Calculated properties

CsRh$_{2}$As$_{2}$ (space group I4/mmm)
functional: PBEsol
average volume per atom: 23.1 Å3/atom

Ni$_{2}$Ta$_{6}$C$_{3}$S$_{6}$ (space group R$\bar{3}$m)
functional: r2SCAN+rVV10
formation energy per atom: -0.92 eV atom⁻¹

SrAlSi (space group P$\bar{6}$m2)
functional: r²SCAN
bulk elastic modulus: 56 GPa

radium iron molybdenum oxide Ra2FeMoO6 (space group R-3m)
functional: r²SCAN
formation energy per atom: -2.48 eV atom⁻¹